Computed values

Calculations on the cubic CdS(110)/LaYO₃(100) heterointerface with r2SCAN+rVV10 with HSE06 band edges yield a hole barrier from CdS into LaYO₃ of 0.756 eV and an electron barrier from LaYO₃ into CdS of -3.49 eV.
Calculations on Pbca ZnSb(100) on Pm-3m SrTiO3(100) with r2SCAN+rVV10 with HSE06 band edges yield a hole barrier from ZnSb into SrTiO₃ of 1.91 eV.
Calculations on the SrO(100)/hexagonal CdSe(101̄0) heterointerface, lattice match 2 with r2SCAN+rVV10 with HSE06 band edges yield a hole barrier from SrO into CdSe of -0.516 eV and an electron barrier from CdSe into SrO of 2.80 eV.
With r2SCAN+rVV10 with HSE06 band edges, we obtain for the KMgF₃(100)/GaAs(100) heterointerface a hole barrier from KMgF₃ into GaAs of -5.16 eV and an electron barrier from GaAs into KMgF₃ of 3.33 eV.
With r2SCAN+rVV10 with HSE06 band edges, we obtain for the CaTiO₃(001)/KPrO₂(101̄4) heterointerface (remark: 4f levels left out) a hole barrier from CaTiO₃ into KPrO₂ of -0.533 eV and an electron barrier from KPrO₂ into CaTiO₃ of -1.63 eV.
With r2SCAN+rVV10 with HSE06 band edges, we obtain for the GaP(110)/BeS(110) heterointerface a hole barrier from GaP into BeS of 1.52 eV and an electron barrier from BeS into GaP of -0.350 eV.
Calculations on the ZrCoBi(110)/CuGaSe₂(110) heterointerface with r2SCAN+rVV10 with HSE06 band edges yield a hole barrier from ZrCoBi into CuGaSe₂ of 0.0642 eV and an electron barrier from CuGaSe₂ into ZrCoBi of -0.00411 eV.
Calculations on the CaF₂(110)/CeO₂(110) heterointerface, lattice match 2 with r2SCAN+rVV10 with HSE06 band edges yield a hole barrier from CaF₂ into CeO₂ of -2.58 eV and an electron barrier from CeO₂ into CaF₂ of 3.43 eV.